DFT-r2SCAN run on La4Pd12Ga (No. 229) finished: colour CIELAB (L*) = 74, colour CIELAB (a*) = -1, colour CIELAB (b*) = -2, colour CIELAB (C*) = 2
DFT-r2SCAN run on Nb3CSe3 (No. 11) finished: colour CIELAB (L*) = 74, colour CIELAB (a*) = -1, colour CIELAB (b*) = 11, colour CIELAB (C*) = 11
DFT-r2SCAN run on Co3Ru (No. 194) finished: colour CIELAB (L*) = 84, colour CIELAB (a*) = 1, colour CIELAB (b*) = -4, colour CIELAB (C*) = 4
DFT-r2SCAN run on Ti2FeCo (No. 225) finished: colour CIELAB (L*) = 78, colour CIELAB (a*) = 1, colour CIELAB (b*) = 2, colour CIELAB (C*) = 2
DFT-r2SCAN run on Mg4Pd (No. 88) finished: colour CIELAB (L*) = 94, colour CIELAB (a*) = -1, colour CIELAB (b*) = 2, colour CIELAB (C*) = 2
DFT-r2SCAN run on Zr3NiRh2Ga3 (No. 189) finished: colour CIELAB (L*) = 79, colour CIELAB (a*) = -2, colour CIELAB (b*) = 1, colour CIELAB (C*) = 2
DFT-r2SCAN run on Sm2NiGa9Ge2 (No. 129) finished: colour CIELAB (L*) = 83, colour CIELAB (a*) = -1, colour CIELAB (b*) = 1, colour CIELAB (C*) = 2
DFT-r2SCAN run on Nb2NiIr (No. 123) finished: colour CIELAB (L*) = 84, colour CIELAB (a*) = -1, colour CIELAB (b*) = 3, colour CIELAB (C*) = 3
DFT-r2SCAN run on Pt5Ga2Al (Pbam) finished: colour CIELAB (L*) = 81, colour CIELAB (a*) = 2, colour CIELAB (b*) = 5, colour CIELAB (C*) = 5
DFT-r2SCAN run on BaCuZn2 (No. 160) finished: colour CIELAB (L*) = 85, colour CIELAB (a*) = -7, colour CIELAB (b*) = 26, colour CIELAB (C*) = 27
DFT-r2SCAN run on Y2RhZn2 (No. 15) finished: colour CIELAB (L*) = 77, colour CIELAB (a*) = 2, colour CIELAB (b*) = -1, colour CIELAB (C*) = 2
DFT-r2SCAN run on ZrAg9 (No. 12) finished: colour CIELAB (L*) = 84, colour CIELAB (a*) = 0.00, colour CIELAB (b*) = -2, colour CIELAB (C*) = 2
r2SCAN+rVV10 run on SrCaBi2 (No. 123) finished: colour CIELAB (L*) = 81, colour CIELAB (a*) = 3, colour CIELAB (b*) = 36, colour CIELAB (C*) = 36
DFT-r2SCAN run on ZnInGa (F-43m) finished: colour CIELAB (L*) = 94, colour CIELAB (a*) = -1, colour CIELAB (b*) = 2, colour CIELAB (C*) = 2
DFT-r2SCAN run on YSc2MgC (P4/mmm) finished: colour CIELAB (L*) = 74, colour CIELAB (a*) = -6, colour CIELAB (b*) = 0.00, colour CIELAB (C*) = 6
DFT-r2SCAN run on LaRu2SiP (No. 107) finished: colour CIELAB (L*) = 72, colour CIELAB (a*) = -5, colour CIELAB (b*) = 4, colour CIELAB (C*) = 6